indium gallium zinc oxide InGaZnO₄ in No. 10, Co(Ga) defect, Ga and Zn ordered in rows, charge 0, spin 2, about Cs symmetry, nucleus: Zn with 4 O at 1.98 to 2.01 Å, 3.34 Å from the atom with the most spin, mean of 2 alike
functional: hybrid DFT (HSE06)
C_Q(⁶⁷Zn): -5.66 MHz
η_Q: 0.44
Voronoi atomic spin population ρ: 0.006 electrons
spin-up minus spin-down s occupation in the atom's PAW sphere: 0.001 electrons
N_p↑ − N_p↓ in the atom's PAW sphere: 0.002 electrons
atomic d spin population ρ_d (PAW sphere): 0.004 electrons

wurtzite ZnO in No. 186, Mn(Zn) defect, charge +1, spin 2, about Cs symmetry, nucleus: Zn with 4 O at 1.95 to 2.02 Å, 3.26 Å from the atom with the most spin, mean of 2 alike
functional: hybrid DFT (HSE06)
C_Q(⁶⁷Zn): 10.5 MHz
η_Q: 0.25
Voronoi atomic spin population ρ: 0.005 electrons
spin-up minus spin-down s occupation in the atom's PAW sphere: 0.002 electrons
N_p↑ − N_p↓ in the atom's PAW sphere: 0.002 electrons
atomic d spin population ρ_d (PAW sphere): 0.001 electrons